the first transition state for Si-O bond breaking in aqueous etching of SiO2 (cluster model Si(OH)2F-OSi(OH)3, H2O attack assisted by HF) (3 further explicit waters, etchant at 1 mol/L, associative path; at this point: Si-O forms and H transfer) was studied in B3LYP-D4/C-PCM, where its interatomic distance r(Si-O) for the bond to the departing group equals 1.655 Å, its magnitude of the imaginary vibrational frequency equals 119 1/cm, its forming Si–O bond distance equals 1.875 Å and its angle of the bond being formed to the leaving-group bond equals 91 °.